Formula & Space group & Case & Functional & Remark & Result \\
\hline
BaIr4In6 & I-42m & - & r2SCAN meta-GGA & - & formation energy -0.30 eV per atom \\
Mn$_2$Te$_3$ & P6$_3$/mcm, No. 193 & - & DFT (PBEsol) & doubtful & Poisson's ratio (Hill average) 0.166 \\
Au3Sn3Bi & R-3 & - & HSE06 hybrid DFT & doubtful: it includes the strain energy of another functional's geometry & formation energy 0.00 eV per atom \\
Mn2FeCo & I-4m2 & - & PBEsol+DMFT & - & largest lasting moment of a d shell in the paramagnet 0.926 μB; largest instantaneous moment of a d shell 2.256 μB; mass enhancement of the quasiparticles 1.992 \\
TaSiP(1 0 0) slab & P4/nmm, No. 129 & 10.2 Å thick film & PET-OMat-S (machine-learned potential) & - & surface energy 2.02 J/m² \\
ZrHf$_4$S$_5$Se$_5$ & Cm, No. 8 & - & r²SCAN+D3(BJ) & - & lattice constant a 13.68 Å; lattice constant b 3.701 Å; lattice constant c 14.15 Å \\
GeSi11 & R3 & In substituting for Ge, 1 in 4 & HSE06 hybrid DFT & - & calculated widest gap near the Fermi level 0.814 eV; calculated gap between filled and empty levels 0.000 eV \\
Eu2O2S & P-3m1 & - & PBEsol+U & - & largest spin moment on one atom 5.934 μB \\
Hf3MnIr2 & P4/mmm & (110) surface, 9.2 Å film & mBEEF & - & work function 4.08 eV \\
CuGdO$_3$ & Pnma, No. 62 & - & HSE06 hybrid DFT & - & net magnetic moment 1.40 μB per atom \\
WSi$_2$C$_3$ & P3m1, No. 156 & - & r2SCAN meta-GGA & - & density of states within about 0.4 eV of the Fermi level 0.276 states/eV per atom \\
orthorhombic InS & - & point defect $\mathrm{Cr_{S}}$, substitution level 1/16 & DFT (PBEsol) & - & lattice constant a 4.224 Å; lattice constant b 10.76 Å; lattice constant c 3.956 Å; mean distance from the doped site to its 3 nearest neighbours 2.676 Å; change in volume per atom -2.530 % \\
SnSiO$_3$ & R-3, No. 148 & - & DD-RSH-CAM & - & calculated widest gap near the Fermi level 3.930 eV; calculated gap between filled and empty levels 3.930 eV \\
WO2Cl2 & - & sheet & HISS & - & electron affinity 5.92 eV \\
Hf$_2$PSe$_2$ & R-3m, No. 166 & sheet, 1-layer & optB86b-vdW & - & density of states within about 0.2 eV of the Fermi level 0.313 states/eV per atom \\
Al$_2$Ga$_4$PAs$_5$ & R3, No. 146 & point defect $\mathrm{Se_{As}}$ (site 2 of 3), substitution level 1/20 & HSE06 hybrid DFT & doubtful: it includes the strain energy of another functional's geometry & substitution energy 0.80 eV \\
Ga$_4$InAlSeS$_5$ & Cm, No. 8 & - & r²SCAN+D3(BJ) & - & hole mass (harmonic mean over directions) 0.458 m_e; energy of mixing from In2Ga4SeS5 and Al2Ga4SeS5 in the Cm structure -0.988 meV/atom \\
VNa$_2$KSe$_4$ & - & (100) film, slab thickness of about 11 Å, surface indexed in the ordered cell & r2SCAN meta-GGA & - & ionization potential 5.81 eV \\
Ni$_3$PtSi$_2$ & P4mm, No. 99 & point defect $\mathrm{Al_{Si}}$ (next to 5 Ni and 4 Pt), substitution level 1/8 & HISS & - & density of states within about 0.4 eV of the Fermi level 0.089 states/eV per atom \\
SnLaMg & P6$_3$/mmc, No. 194 & neutral point defect $\mathrm{C_{i}}$, 36-atom supercell, elemental reference states & DFT-LDA & doubtful: it includes the strain energy of another functional's geometry & formation energy 2.19 eV \\
BaPd2Al5 & Immm & - & r2SCAN meta-GGA & - & calculated band gap 0.00 eV \\
AgMg$_2$BaGe & I4mm, No. 107 & point defect $\mathrm{Sn_{Ge}}$, substitution level 1/5 & DFT (PBEsol) & - & density of states within about 0.4 eV of the Fermi level 0.461 states/eV per atom \\
GaInSc$_2$N$_4$ & Pmmm, No. 47 & - & DFT-LDA & - & calculated gap between filled and empty levels 0.000 eV \\
monoclinic TaInO$_4$ & - & - & r²SCAN+rVV10 & doubtful: it includes the strain energy of another functional's geometry & formation energy -2.71 eV per atom \\
Rh$_4$Fe & I4/mmm, No. 139 & point defect $\mathrm{Ni_{Fe}}$, substitution level 1/5 & PET-OMat-S (machine-learned potential) & not the ground state & substitution energy 0.03 eV \\
Ga$_5$InP$_4$As$_2$ & Pm, No. 6 & point defect $\mathrm{Se_{As}}$ (next to 2 Ga and 2 In), substitution level 1/4 & DFT (PBEsol) & - & calculated widest gap near the Fermi level 0.816 eV; calculated gap between filled and empty levels 0.000 eV \\
Co$_2$La$_2$O$_5$ & C2/c, No. 15 & - & N12 & - & net magnetic moment 0.37 μB per atom \\
PtRh$_2$Sc$_3$ & P4/mmm, No. 123 & - & OFR2 & - & density of states within about 0.4 eV of the Fermi level 0.483 states/eV per atom \\
CuYF$_6$ & R-3, No. 148 & neutral point defect $\mathrm{O_{i}}$, 32-atom supercell, elemental reference states & r2SCAN meta-GGA & doubtful & formation energy 2.37 eV \\
SnTiS$_3$Se & Cm, No. 8 & sheet, number of layers: 2 & HSE06+D3(BJ) & - & calculated smallest direct gap 1.295 eV \\
AlPt$_2$Cr & P4/mmm, No. 123 & neutral point defect $\mathrm{V_{Al}}$, 32-atom supercell, elemental reference states & MS1 & doubtful: it includes the strain energy of another functional's geometry & formation energy 3.15 eV \\
NbHfCS & P-6m2, No. 187 & - & DFT (PBEsol) & without LO-TO splitting & highest zone-center phonon frequency 646 cm⁻¹ \\